| formula | space group | system | theory | result |
|---|---|---|---|---|
| Cu2ZnAsS4 | I-42m | - | rev-vdW-DF2 | density of states within about 0.2 eV of the Fermi energy 0.393 states/eV per atom |
| Al4N3As | Pmm2 | - | HSEsol | density of states within about 0.2 eV of the Fermi energy 0.086 states/eV per atom |
| Ga | Cmcm | - | r2SCAN meta-GGA | density of states within about 0.2 eV of the Fermi energy 0.320 states/eV per atom; average Fermi velocity 14.86 10⁵ m/s |
| W2Si | P-3m1 | on the lattice of W2Al | DFT-LDA | density of states within about 0.2 eV of the Fermi energy 0.654 states/eV per atom; average Fermi velocity 6.287 10⁵ m/s |
| Ti3Cu2 | I4/mmm | at 2 GPa | HSE06 hybrid DFT | density of states within about 0.2 eV of the Fermi energy 0.723 states/eV per atom |
| Sc2TiB6 | #191 | - | r2SCAN meta-GGA | density of states within about 0.2 eV of the Fermi energy 0.258 states/eV per atom |
| RhPdAg4 | #47 | - | PBEsol+SOC | density of states within about 0.2 eV of the Fermi energy 0.577 states/eV per atom; largest atomic spin magnetic moment 0.471 μ_B; largest absolute orbital contribution to an atom's magnetic moment 0.090 μ_B |
| Ba2ZrNbO6 | Fm-3m | at 4 GPa | TM | density of states within about 0.2 eV of the Fermi energy 0.212 states/eV per atom |
| HfNbV2C4 | P2/m | - | optB88-vdW | density of states within about 0.2 eV of the Fermi energy 0.467 states/eV per atom |
| Ti2AlCu | P4/mmm | on the lattice of Ti2AlAg | DFT-LDA | density of states within about 0.2 eV of the Fermi energy 1.286 states/eV per atom; average Fermi velocity 2.808 10⁵ m/s; largest atomic spin magnetic moment 0.000 μ_B |
| CrB-type YCo | - | - | DFT (PBEsol) | density of states within about 0.2 eV of the Fermi energy 0.963 states/eV per atom; average Fermi velocity 1.734 10⁵ m/s |
| Ru2Al3 | #139 | ε_[100] = -2%, uniaxial | HSE06 hybrid DFT | density of states within about 0.2 eV of the Fermi energy 0.182 states/eV per atom; strain energy 5.479 meV/atom; uniaxial tensile stress (negative in compression) -6.627 GPa |
| LuCu2 | #227 | - | MS2 | density of states within about 0.2 eV of the Fermi energy 0.717 states/eV per atom |
| VNb2CN2 | #139 | - | r²SCAN-L | density of states within about 0.2 eV of the Fermi energy 0.544 states/eV per atom |
| Mg4PdGa | #97 | - | DFT (PBEsol) | density of states within about 0.2 eV of the Fermi energy 0.331 states/eV per atom |
| VGeP | #129 | with the lattice vectors of TaGeP | N12 | density of states within about 0.2 eV of the Fermi energy 0.356 states/eV per atom |
| YFe2Ga2C | #123 | +3% (001) biaxial strain, out-of-plane dimension fixed | SOGGA | density of states within about 0.2 eV of the Fermi energy 0.792 states/eV per atom; strain energy 32.74 meV/atom; half-trace of the in-plane stress tensor (compression negative) 12.23 GPa |
| NiCuTe | F-43m | -1% biaxial strain in the (001) plane | DFT-LDA | density of states within about 0.2 eV of the Fermi energy 0.504 states/eV per atom; average Fermi velocity 6.007 10⁵ m/s; strain energy 1.115 meV/atom; half-trace of the in-plane stress tensor (compression negative) -1.000 GPa |
| CaMgLa2 | Pmm2 | - | HSE06 hybrid DFT | density of states within about 0.2 eV of the Fermi energy 1.137 states/eV per atom; average Fermi velocity 3.131 10⁵ m/s |
| Sr2Bi3 | #71 | - | WC | density of states within about 0.2 eV of the Fermi energy 0.450 states/eV per atom |
| MgScPdSn | #216 | - | BLYP | density of states within about 0.2 eV of the Fermi energy 0.428 states/eV per atom |
| CdPd2Cu | #225 | - | AM05 | density of states within about 0.2 eV of the Fermi energy 0.224 states/eV per atom; average Fermi velocity 8.374 10⁵ m/s |
| nickel digermanide (NiGe2) | #140 | - | r2SCAN meta-GGA | density of states within about 0.2 eV of the Fermi energy 0.437 states/eV per atom; free-carrier plasma energy averaged over all directions 5.622 eV; in-plane Drude plasma frequency 5.787 eV; unscreened plasma frequency along c 5.276 eV; (ρλ)_avg over directions 10.42 10⁻¹⁶ Ω m²; ρλ figure of merit for basal-plane transport 9.957 10⁻¹⁶ Ω m² |
| Tl4BiSb3 | I4/mmm | - | DFT-LDA | density of states within about 0.2 eV of the Fermi energy 0.524 states/eV per atom |
| YNiSi | #194 | - | DFT (PBEsol) | density of states within about 0.2 eV of the Fermi energy 0.952 states/eV per atom; arithmetic mean of the Voigt and Reuss shear moduli 41.47 GPa; VRH-averaged elastic modulus E 110.7 GPa; C11 193.1 GPa; C12 107.3 GPa; C13 92.18 GPa |
| C15 TaV2 | Fd-3m | -2% uniaxial strain along [110] | DFT-LDA | density of states within about 0.2 eV of the Fermi energy 1.470 states/eV per atom |
| La2TiNbGe2 | #115 | - | HISS | density of states within about 0.2 eV of the Fermi energy 0.511 states/eV per atom |
| CaLi2 | Fd-3m | on the lattice of CaAl2 | DFT (PBEsol) | density of states within about 0.2 eV of the Fermi energy 0.845 states/eV per atom; free-carrier plasma energy averaged over all directions 4.406 eV; (ρλ)_avg over directions 10.88 10⁻¹⁶ Ω m² |
| Hf2TaAlC4 | #47 | - | DFT-LDA | density of states within about 0.2 eV of the Fermi energy 0.127 states/eV per atom |
| TaRu5 | Cmmm | - | HSE12s | density of states within about 0.2 eV of the Fermi energy 0.718 states/eV per atom; arithmetic mean of the Voigt and Reuss shear moduli 160.7 GPa; VRH-averaged elastic modulus E 414.5 GPa; VRH Poisson's ratio 0.290; polycrystalline longitudinal sound velocity 6.306 km s⁻¹; isotropic aggregate VS 3.432 km s⁻¹ |
| Pd3AuInSn | #156 | - | r²SCAN+SOC | density of states within about 0.2 eV of the Fermi energy 0.386 states/eV per atom |
| VPdAl2 | #123 | - | DFT (PBEsol) | density of states within about 0.2 eV of the Fermi energy 0.700 states/eV per atom; average Fermi velocity 3.201 10⁵ m/s; arithmetic mean of the Voigt and Reuss shear moduli 68.74 GPa; VRH-averaged elastic modulus E 180.3 GPa; C11 244.0 GPa; C12 99.00 GPa |